First-principles data

1. Pt4ZnAl3 (I4/mmm, #139): PET-MAD-S 1.6 (machine-learned potential) lowest optical phonon at the zone centre (negative if imaginary) 49.44 cm⁻¹
2. BaMgAg (I4/mmm, #139), (100)-oriented surface, 4.7 Å thick layer: PBEsol+D3(BJ) (remark: doubtful: it includes the strain energy of another functional's geometry) surface energy 0.77 J/m2
3. TiCo6Al5 (Cmmm, #65), neutral antisite aluminum on the cobalt sublattice (next to 7 Al and 1 Ti), supercell size: 36 atoms, reference: pure elements: vdW-DF2 (remark: doubtful: it includes the strain energy of another functional's geometry) formation energy 1.99 eV
4. BaAuAl6 (P4/mmm, #123), gallium at the aluminum position (5-fold site), sublattice concentration 1/24: r2SCAN density of states within about 0.4 eV of the Fermi level 0.238 states/eV per atom
5. Sr2Pd2Ga (C2/c, #15): MACE-MPA-0 (machine-learned potential) formation energy -0.68 eV/atom
6. Ga4Se3S (C2/m, #12), neutral antisite selenium on the sulfur sublattice, supercell size: 32 atoms, reference: pure elements: r²SCAN+D3(BJ) formation energy 0.28 eV
7. RhSbS3, nickel at the rhodium position in a sheet, sublattice concentration 1/8: HISS (remark: doubtful) electron affinity 5.90 eV
8. Sc2Se3 (P21/m, #11), (010)-oriented surface, 5.7 Å thick layer: HSE06 electron affinity 3.85 eV
9. WMoS2Se2 (P2/m, #10), freestanding sheet, 1 ML: rVV10 cleavage energy 0.46 J/m2
10. PbB2O3F2 (P31m, #157), freestanding sheet, 1 ML: rev-vdW-DF2 (remark: doubtful) ionization energy 11.00 eV
11. Cs2K2ZnSb2 (R-3m, #166), germanium at the antimony position, sublattice concentration 1/8: r2SCAN substitution energy 2.06 eV
12. GeSbTe (Pnna, #52): HISS calculated band gap 1.35 eV
13. α-FeSO4 (Cmcm), neutral Fe vacancy, 36-atom cell: LDA net spin moment of the cell 22 μB, largest spin moment on one atom 3.738 μB
14. Cs2GeI4 (I4/mmm, #139), (100)-oriented surface, 5.8 Å thick layer: r2SCAN electron affinity 3.12 eV
15. NbFeGe (Pnma, #62), (010)-oriented surface, 7.6 Å thick layer: HSE06 net magnetic moment 0.84 μB/atom
16. Ag8Zn2Ga, (001) film, about 12 Å thick (on the ordered crystal's own axes), with Li for the outermost Ag: HSE06 density of states within about 0.2 eV of the Fermi level 0.302 states/eV per atom
17. PbTe3 (P4/nmm, #129): PBEsol volume 32.1 Å³/atom
18. Y3InN2 (P63/mmc, #194), neutral interstitial yttrium, supercell size: 36 atoms, reference: pure elements: HSE06 (remark: doubtful: it includes the strain energy of another functional's geometry) formation energy 1.43 eV
19. MgNiO3 (Pnma), (001) surface, 7.3 Å film: r2SCAN ionization energy 6.25 eV
20. monoclinic WO3 (P21/c, #14), aluminum at the tungsten position (site 2 of 2), sublattice concentration 1/8: PBEsol net spin moment of the cell 3 μB
21. ZrNi6Si4 (P-6m2): r²SCAN+SOC density of states within about 0.4 eV of the Fermi level 0.480 states/eV per atom
22. BaInSnH (P3m1, #156), silicon at the indium position, sublattice concentration 1/9: optB88-vdW (remark: doubtful: it includes the strain energy of another functional's geometry) substitution energy 0.61 eV
23. Mn3Fe4 (I4/mmm, #139): MEAM (force field) elastic constant C44 100.1 GPa, Poisson's ratio (Hill average) 0.302, longitudinal speed of sound in a polycrystal 5.620 km/s, transverse speed of sound in a polycrystal 2.994 km/s, elastic Debye temperature 435.1 K
24. Sr2Cu2CoO2S2 (I4/mmm, #139), nickel at the copper position, sublattice concentration 1/8: r2SCAN (remark: doubtful: the cell isn't fully relaxed) density of states within about 0.4 eV of the Fermi level 0.107 states/eV per atom, spin polarisation near the Fermi level -84.37 %, net spin moment of the cell 9 μB, largest spin moment on one atom 2.433 μB